4H-silicon carbide (P6_3mc), vanadium at the silicon position adjacent to a missing silicon atom, 4H polytype, charge -2, spin 1/2, on the hexagonal site of Si and the quasi-cubic site of Si, about C1 symmetry, nucleus: C with 3 Si at 1.79 to 1.81 Å, 3.31 Å from the atom with the most spin
functional: HSE06
remark: the ground state is unsure
isotropic ¹³C hyperfine coupling a: 56.9 MHz
axial ¹³C hyperfine coupling b (A∥ = a + 2b): 16.8 MHz
net spin on the atom (in its Voronoi cell): 0.182 electrons
net s spin on the atom (in its PAW sphere): 0.011 electrons
net p spin on the atom (in its PAW sphere): 0.096 electrons

carbon (C) (Fd-3m), lithium on a lattice site (Li_C), charge +1, spin 1, about C3v symmetry, nucleus: C with 4 C at 1.52 to 1.56 Å and 1 Li at 2.06 Å, 1.52 Å from the atom with the most spin, mean of 3 alike
functional: HSE06
remark: may be spin-contaminated
isotropic ¹³C hyperfine coupling a: -7.15 MHz
axial ¹³C hyperfine coupling b (A∥ = a + 2b): 1.35 MHz
net spin on the atom (in its Voronoi cell): 0.007 electrons
net s spin on the atom (in its PAW sphere): -0.002 electrons
net p spin on the atom (in its PAW sphere): -0.003 electrons